Computed values

- CuIn3As2Se2 (P-4m2): Meep, on r2SCAN+rVV10 wire-grid polarizer extinction ratio at 365 nm 20.1 dB, WGP transmittance at 365 nm 70 %
- K₂PdS₂ (Immm): r2SCAN+rVV10 ΔHf -1.08 eV per atom
- GdRhTe (F4̄3m): r2SCAN, quasi-harmonic to first order direction-averaged linear expansion coefficient αL(300 K) computed with the r2SCAN functional 11.6 ×10⁻⁶ K⁻¹, linear thermal expansivity α averaged from 300 K to 1000 K using the r2SCAN meta-GGA 11.9 ×10⁻⁶ K⁻¹, average Grüneisen parameter at 300 K (r2SCAN) 2.07, (∂P/∂T)_V at 300 K (r2SCAN) 3.56 MPa/K
- (101̄0)-oriented phenacite-type zinc germanate surface: DFT (r2SCAN) surface energy σ 1.12 J/m2
- In₂O₅Sn (I4₁/amd): DFT (r2SCAN) net magnetization 0.00 Bohr magnetons per atom
- zircon-type ZrSiO₄: DFT (r2SCAN) lattice contribution to the thermal conductivity along a at 300 K (Boltzmann transport, r2SCAN functional) 20.21 W m-1 K-1, lattice thermal cond. κ_latt ∥ b (T = 300 K, r2SCAN, Boltzmann eq.) 20.21 W m-1 K-1, κL,c(300 K) from DFT (r2SCAN) + phonon BTE 24.08 W m-1 K-1, Λ50 at 300 K (phonon BTE, r2SCAN) 55.0 nm, mean κ_lat at 300 K with no phonon–isotope scattering (r2SCAN phonon BTE) 21.92 W m-1 K-1, four-phonon contribution to the total scattering rate of heat-carrying phonons at 300 K (BTE, r2SCAN) 3.8 % [experiment: thermal conductivity = 4.01 W/(m K) (zircon, single crystal, in the basal plane, 318.7 K, natural crystal with some impurity), thermal conductivity = 4.05 W/(m K) (zircon, single crystal, along c, 311 K, natural mineral, high vacuum apparatus)]
- otavite (CdCO3) (R-3c): an optimally tuned hybrid (PBE-based, with a spin-orbit correction) computed lowest direct band gap minus fundamental band gap from the optimally tuned hybrid 0.85 eV
- PtRhTe3 (R-3m): r2SCAN+D4 net magnetization 0.00 Bohr magnetons per atom